First-principles data

K3Ba2WO6 [P-1, no. 2]
functional: r2SCAN+U
W–O nearest-neighbor distance: 1.94 Å
Ba–O nearest-neighbor distance: 2.61 Å
K–O nearest-neighbor distance: 2.62 Å

Cu2ZrSe2S [C2/m]
functional: r²SCAN
Cu–S nearest-neighbor distance: 2.28 Å
Cu–Se nearest-neighbor distance: 2.38 Å
Zr–S nearest-neighbor distance: 2.43 Å

Ba2Ir3CuSn4 [P-4m2, no. 115]
functional: r²SCAN
Cu–Sn nearest-neighbor distance: 2.68 Å
Ir–Sn nearest-neighbor distance: 2.68 Å
Ba–Ir nearest-neighbor distance: 3.50 Å

SmPtGe [Pmmn, no. 59]
functional: r²SCAN
Pt–Ge nearest-neighbor distance: 2.56 Å
Sm–Pt nearest-neighbor distance: 2.96 Å
Sm–Ge nearest-neighbor distance: 3.04 Å

TiNb3C2As2 [P3m1, no. 156]
functional: r²SCAN
Ti–C nearest-neighbor distance: 2.19 Å
Nb–C nearest-neighbor distance: 2.22 Å
Ti–As nearest-neighbor distance: 2.62 Å
Nb–As nearest-neighbor distance: 2.65 Å

NbCuGa [Amm2, no. 38]
functional: r²SCAN
distance between nearest copper atoms: 2.45 Å
Cu–Ga nearest-neighbor distance: 2.45 Å
distance between nearest gallium atoms: 2.45 Å
Nb–Cu nearest-neighbor distance: 2.85 Å
distance between nearest niobium atoms: 2.86 Å

Zr2Pd2CuAuIn2 [P-4m2, no. 115]
functional: r²SCAN
Cu–In nearest-neighbor distance: 2.81 Å
Pd–In nearest-neighbor distance: 2.81 Å
Zr–Pd nearest-neighbor distance: 2.83 Å
Zr–Au nearest-neighbor distance: 2.87 Å

Ti2V3Ni [R-3m, no. 166]
functional: r²SCAN
distance between nearest vanadium atoms: 2.43 Å
V–Ni nearest-neighbor distance: 2.50 Å
Ti–Ni nearest-neighbor distance: 2.85 Å

CdThBr6 [R-3]
functional: r2SCAN+rVV10
Cd–Br nearest-neighbor distance: 2.77 Å
Th–Br nearest-neighbor distance: 2.84 Å

Ca2Ni3Ge2 [C2/m]
functional: r²SCAN
Ni–Ge nearest-neighbor distance: 2.31 Å
Ca–Ge nearest-neighbor distance: 2.98 Å

La3Ag3Al8 [Immm, no. 71]
functional: r²SCAN
Ag–Al nearest-neighbor distance: 2.65 Å
distance between nearest aluminum atoms: 2.68 Å
La–Al nearest-neighbor distance: 3.21 Å

TaNbPt2 [Cmmm, no. 65]
functional: r²SCAN
distance between nearest niobium atoms: 2.80 Å
distance between nearest platinum atoms: 2.80 Å
distance between nearest tantalum atoms: 2.80 Å